Computed values

gas-phase dissociation Zn(OH)(acac) → Zn(OH) + acac, acac: acetylacetonato
functional: B2GP-PLYP-D3(BJ)//ωB97X-D3(BJ)
remark: not checked against measurements
bond dissociation energy (BDE) at 0 K: 4.21 eV

bare Ru(0001), reaction AlCl3 → AlCl2* + Cl* at a full inhibitor layer of aniline (bound by aniline → C6H6N* + ½ H2; 1.9 per nm²), 1.57 nm² cell, gas at 10 Pa
functional: transition-state theory on rev-vdW-DF2//r²SCAN+rVV10
remark: not checked against measurements; an unconfirmed saddle; with estimated vibrations
log10 of the net rate per site in s⁻¹ at 150 °C, ignoring competing reactions: 4.3
log10 of the net rate per site in s⁻¹ at 250 °C, ignoring competing reactions: 4.3
log10 of the net rate per site in s⁻¹ at 350 °C, ignoring competing reactions: 4.3

V_O with 2 added H near the a-SiO2/a-InGaZnO4 interface, 0.3 Å deep in a-SiO2, measured from interface 1
functional: TASK
remark: one site in one model; shallow levels aren't counted; the passivant doesn't stay bonded at the defect; its depth differs with its charge
stable charge state at the VBM of amorphous InGaZnO4: 4 e
most stable charge state when E_F lies at the CBM of a-InGaZnO4: 2 e

bare Si(100), with buckled dimers (p(2×2)), band of the rock of CH3 bonded to C (mixed with the rock of CH3 bonded to N; rock of CH2 bonded to C and N; the highest in wavenumber of 4 such; one mode per cell) at the reacting site after the step Hf(NEtMe)4 → Hf(NEtMe)3* + NEtMe*, 1.2 nm² cell
functional: r²SCAN+rVV10
remark: the product may have lower forms
relative contribution of the named vibration to the band: 24 %

HNEtMe adsorbed on TiN(111), with a full layer of NH in the places of the next N, coverage 1.08 per nm², intact
functional: r²SCAN+rVV10
remark: an idealized termination
sum of the net atomic Bader charges over the adsorbate: -0.02 e
adsorption-induced work function change: 0.27 eV

Ca3Hg2 (space group P4/mbm), r2SCAN structure
functional: r²SCAN + Boltzmann transport with a constant mean free path
remark: this method missed its lab check; the bands' parts of the mean Hall coefficient nearly cancel, so unequal scattering could change even its sign
weak-field ordinary Hall coefficient at 295 K with the magnetic field along the a axis: -1.65 ×10⁻¹⁰ m³/C
low-field ordinary R_H (295 K, H ∥ c): 4.57 ×10⁻¹⁰ m³/C
directionally averaged low-field Hall coefficient R_0 at T = 295 K: 0.421 ×10⁻¹⁰ m³/C

MoOCl⁻ formation by electron attachment to gas-phase MoOCl2 with loss of a neutral chlorine atom
functional: r²SCAN-D4//ωB97X-D3(BJ)
remark: not checked against measurements; a ground state's spin is unsure
0 K thermochemical limit for the reaction: 3.19 eV

Mo(N(CH3)2)4 adsorbed on Mo(110) precovered with 3.4 C2H5 per nm², supercell area of 1.75 nm²
functional: r²SCAN+rVV10//rev-vdW-DF2
remark: the same calculation in rev-vdW-DF2 missed its lab check on clean surfaces
ΔE_ads (negative for stable adsorption): -2.66 eV